Calculated properties

Crystal  Space group  Case  Functional  Remark  Result
thermal ALD of NiAl on Al/Ni-terminated NiAl(110) from Ni(EtCp)2, then AlH(CH3)2  -  doses: 10 Pa for 2 s then 100 Pa for 10 s, with 5 s purges  a mean-field microkinetic model on r²SCAN+rVV10//rev-vdW-DF2 (worse than guessing on published processes)  this model missed its lab check; growth from the precursor alone may be false; the model has no sink for the precursor's carbon, so any that stays limits growth; saturation is unsure, as dense layers rebuild the surface; the cycles deposit an excess of the co-reactant's metal, with solid C favoured; the co-reactant alone keeps depositing its own metal  net Al growth per cycle (400 °C) 36 atoms/nm²; net Ni growth per cycle (400 °C) 0.00 atoms/nm²
Si  -  complex formed by a F interstitial defect and an O interstitial defect, charge 0, spin 1/2, about Cs symmetry, nucleus: Si with 4 Si at 2.31 to 2.37 Å and 1 F at 2.49 Å, 2.33 Å from the atom with the most spin  r²SCAN on HSE06 geometries  this charge is never the stable one  net spin on the atom (in its Voronoi cell) 0.027 electrons
monoclinic HfO2  P21/c  Co on Hf's site, charge 0, spin 5/2, about C1 symmetry, nucleus: Hf with 7 O at 2.04 to 2.24 Å, 3.78 Å from the atom with the most spin  HSE06 hybrid DFT  hardly checked against measurements for such a metal; a lower, rearranged state exists; the isotropic part lacks core polarization  isotropic ¹⁷⁷Hf hyperfine coupling a 4.73 MHz; axial ¹⁷⁷Hf hyperfine coupling b (A∥ = a + 2b) 0.50 MHz
CH3NC(CH3)NCH2_ad → CH2NC(CH3)NCH2_ad + H_ad on δ-Ni2Si (100) (Ni-terminated, axes b < a < c)  -  -  rev-vdW-DF2  -  C-H distance in the transition state (breaking bond) 1.60 Å; magnitude of the transition state's imaginary frequency (rigid slab) 968 cm-1; net Bader charge on the adsorbate in the transition state -0.94 e; zero-point correction to the forward barrier -0.16 eV
adatom of S on the S face on free-standing monolayer MoSSe (Janus 2H)  -  -  r²SCAN+rVV10  not checked against measurements  formation energy when neutral (from α-S) 1.04 eV
L12 Al3Sc  Pm-3m  r2SCAN structure  LAK  -  mean Fermi velocity 9.73 ×10⁵ m/s
SnTi2C MAX phase  -  r2SCAN-relaxed structure  r²SCAN + SOC  -  ballistic conductance per area (across the (0001) plane) 0.306 ×10¹⁵ S/m²; ballistic conductance per area (across the (10-10) plane) 0.638 ×10¹⁵ S/m²; ballistic conductance per area (across the (11-20) plane) 0.639 ×10¹⁵ S/m²; ballistic conductance per area (across the (10-11) plane) 0.640 ×10¹⁵ S/m²
C  #227  sheared along [110] on (001), cell otherwise free to relax  HSE06 on r²SCAN geometries  past the first instability in r2SCAN; on a coarse k-mesh that may miss the band edges  band gap (at r2SCAN's highest stress) 1.69 eV